Calculated properties

formula  symmetry  system  theory  nearest-neighbor S-Al distance (charge state +1) [Å]  displacement of S from the lattice site in charge state +1 [Å]
Al8SbAs7  F-43m  S on As's site, an ordered alloy, on the 24g site with 4 Al neighbours at a mean 2.47 Å  HSE06  2.45  0.01